Simulation summary

With HSE06 on r2SCAN geometries, we obtain for an O atom (of a hydroxyl; neighbours Zn at 1.97 Å (which has 4 O), Zn at 2.15 Å (5 O), Ga at 2.18 Å (6 O); H at 0.983 Å; 0.98 Å from the defect) at interstitial H (charge -1; as a hydroxyl; nearest metals Zn at 2.5 Å, Ga at 2.6 Å, Ga at 2.6 Å, Zn at 2.7 Å and In at 3.0 Å) in non-crystalline InGaZnO4 (remark: such values missed their lab check; a learned potential made the glass; it may ionize in a larger cell; metals trap two of the electrons, and in HSE06 such forms are almost never as stable as charge +1; includes a lasting rearrangement of the glass) an electric quadrupole coupling constant C_Q of the O-17 nucleus of -4.66 MHz and a quadrupolar asymmetry parameter η_Q of 0.79.